DFT results

r²SCAN+U predicts that MnCrTi(PO4)3 (R3c) (remark: without scattering by spins) has a κ$_{ph}$,a (300 K, r2SCAN+U BTE) of 3.15 W/mK, a lattice thermal conductivity along the b axis at room temperature (BTE, r2SCAN+U) of 3.15 W/mK, a lattice thermal conductivity along the c axis at room temperature (BTE, r2SCAN+U) of 2.74 W/mK, a r2SCAN+U Boltzmann-transport lattice thermal conductivity κ$_{l}$ along the highest-κ direction at room temperature of 3.15 W/mK and an orientation-averaged κ$_{ph}$ at room temperature with all elements monoisotopic (Boltzmann transport, r2SCAN with a Hubbard U correction) of 3.02 W/mK.
r²SCAN+rVV10 predicts that gamma-Ca2SiO4 (Pnma) has a formation energy of -3.4 eV/atom. Experiment gives it a formation enthalpy of -554 kcal/mol (γ, 298 K).
AMSET without the carriers' screening of phonons (r²SCAN's bands fitted to HSE06's, with spin-orbit coupling) predicts that Mo$_{2}$SBr$_{2}$ (Cmcm) has a relative contribution of polar optical phonons to electron scattering in the pure crystal at 600 K of 95 %, a ratio of the maximum n-type power factor along the best axis to the worst-axis power factor at the same carrier concentration (AMSET, 600 K) of 74.5, a maximum n-type power factor along the best axis at 600 K (AMSET) of 13.8 μW/(cm K²), an AMSET n-type conductivity at 600 K for n = 10¹⁹ cm⁻³ of 15 S/cm and an electron mobility at n = 10¹⁹ cm⁻³ and 600 K (AMSET) of 9 cm²/Vs.
r2SCAN predicts that TaMo2B2 (P4/mbm) has a cell volume per atom of 12 Å³ per atom.
PBEsol, for the best-conducting or the mean polarisation predicts that TiTa$_{2}$Nb$_{2}$ (C2/m) (wavelength: 633, thickness: 10) (remark: above a zero of ε1 at 2.20 eV that is too damped to count) has an energy ħω_pl of the lowest plasma resonance (highest-conductivity or mean polarisation) of 13.51 eV.
r2SCAN gives the (111) surface of AgCd7 (Fm-3m) an E$_{surf}$ of 0.4 J m-2.
a fit to the RPA's screening (on r²SCAN's bands) predicts that clinobarylite (BaBe$_{2}$Si$_{2}$O$_{7}$) has a screening parameter μ of 1.44 Å⁻¹.
strained cells' stresses (r²SCAN+rVV10) predicts that KBaPSe4 (Pnma) has an AMSET input longitudinal modulus of 31 GPa.